Ga1 N1, complex of a silicon substitutional on gallium and an iron substitutional on gallium, charge +1, spin 5/2, about C1 symmetry, nucleus: Ga with 4 N at 1.95 Å, 3.2 Å from the atom with the most spin | DD-PBE0 on HSE06 geometries | ⁶⁹Ga quadrupole coupling constant: -2.08 MHz | Voronoi spin population of the atom: 0.011 electrons
baddeleyite (ZrO₂), complex of an oxygen vacancy and a gallium substitutional on zirconium, charge 0, spin 1/2, on the O site with 3 Zr at a mean 2.09 Å, about C1 symmetry, nucleus: Ga with 5 O at 1.91 to 2.10 Å, part of the defect, 4.29 Å from the atom with the most spin | HSE06 (remark: this charge is never the stable one) | ⁶⁹Ga quadrupole coupling constant: 28.9 MHz | η_EFG: 0.13 | Voronoi spin population of the atom: 0.107 electrons | s-projected spin magnetization within the atom's PAW sphere: 0.021 electrons | p-projected spin magnetization within the atom's PAW sphere: 0.015 electrons | N_d↑ − N_d↓ in the atom's PAW sphere: 0.004 electrons